Simulation summary

| Crystal | Space group | Functional | Formation energy [eV per atom] | measured |
|---|---|---|---|---|
| tetragonal LaNiZnGe₂ (lanthanum nickel zinc germanide) | I4mm | DFT-r2SCAN | -0.6 | - |
| Cs2Pt4AuP2 | Cmmm | r2SCAN+rVV10 | -0.5 | - |
| orthorhombic Si₂N₃H | Cmc2₁ | r2SCAN+rVV10 | -1.1 | - |
| Li3LuI6 | C2/m | r2SCAN+rVV10 | -1.4 | - |
| tetragonal RbPb₂F₅ (rubidium lead fluoride) | I4/mcm | r2SCAN+rVV10 | -2.6 | - |
| hexagonal RaPtSi (radium platinum silicide) | P6̄m2 | DFT-r2SCAN | -0.8 | - |
| monoclinic WON | P2₁/c | DFT-r2SCAN | -1.3 | - |
| orthorhombic Sc₂Au intermetallic | Pnma | DFT-r2SCAN | -0.7 | - |
| ZnO | P42/mnm | DFT-r2SCAN | -1.6 | ZnO (wurtzite, P63mc): formation enthalpy -350.5 kJ/mol (298.15 K) |
| TiP-type ZrAs | - | DFT-r2SCAN | -1.3 | - |
| hexagonal RbTlO₂ (rubidium thallium oxide) | P6₃/mmc | r2SCAN+rVV10 | -1.2 | - |
| tetragonal Sr₂RuSi (strontium ruthenium silicide) | P4/nmm | r2SCAN+rVV10 | -0.5 | - |
| tetragonal W₅Ge₃ (tungsten germanide) | I4/mcm | DFT-r2SCAN | 0.2 | - |
| cubic YbGeTe₂ | Fd3̄m | r2SCAN+rVV10 | -0.9 | - |
| tetragonal CeGeO₄ | I4₁/a | r2SCAN+U | -2.8 | - |
| rhombohedral Tl₂AgI₃ (thallium silver iodide) | R3̄ | r2SCAN+rVV10 | -0.6 | - |
| monoclinic FeGaO₂Cl₂ | P2₁ | r2SCAN+U | -1.6 | - |
| orthorhombic U₃Fe₄Ge₄ (uranium iron germanide) | Immm | DFT-r2SCAN | -0.3 | - |
| tetragonal TlCu₅Se₃ (thallium copper selenide) | P4₂/mnm | DFT-r2SCAN | -0.2 | - |
| orthorhombic CaMgSi (calcium magnesium silicide) | Pnma | DFT-PBEsol | -0.5 | - |
| RbCaSb | P4/nmm | r2SCAN+rVV10 | -1.0 | - |
| monoclinic ordered IrGe₀.₅Si₀.₅ | P2₁/m | DFT-r2SCAN | -0.5 | - |
| hexagonal CsLuSe₂ (cesium lutetium selenide) | P6₃/mmc | r2SCAN+rVV10 | -2.0 | - |
| orthorhombic Ba₂Ge₂H | Pmmn | r2SCAN+rVV10 | -0.6 | - |
| Li2PtCl6 | P-31m | vdW-DF-cx | -1.2 | - |
| triclinic Ge₂TeSeS₂ | P1 | r2SCAN+rVV10 | -0.3 | - |
| cubic PtGeP | P2₁3 | DFT-PBE | -0.4 | - |
| tetragonal ZrCuAs₂ (zirconium copper arsenide) | P4/nmm | DFT-r2SCAN | -0.7 | - |
| RaAuBi | P-6m2 | r2SCAN+rVV10 | -0.8 | - |
| alpha-Zn₃(BO₃)(PO₄) | - | DFT-r2SCAN | -2.1 | - |
| orthorhombic Ga₂AlP₃ (gallium aluminum phosphide) | Cmc2₁ | DFT-r2SCAN | -0.6 | - |
| orthorhombic BiVO₄ (bismuth vanadium oxide) | Pbcn | r2SCAN+rVV10 | -2.2 | - |